Simulation summary

* zinc-blende SiGe (F-43m), C on Si's site next to a vacancy of Si, an ordered alloy: r2SCAN (remark: C_Si–v_Si(-2) can rearrange into a lower defect; C_Si–v_Si can rearrange into a lower defect; C_Si(0) can rearrange into a lower defect) binding energy (positive if they attract) (C_Si(0) + v_Si(-2) → C_Si–v_Si(-2)) 0.24 eV
* Si (silicon), fluorine–fluorine complex (Fᵢ–Fᵢ): HSE06 binding energy (positive if they attract) (F_i(+1) + F_i(+1) → F_i–F_i(+2)) -0.17 eV, binding energy (positive if they attract) (F_i(-1) + F_i(+1) → F_i–F_i(0)) 1.40 eV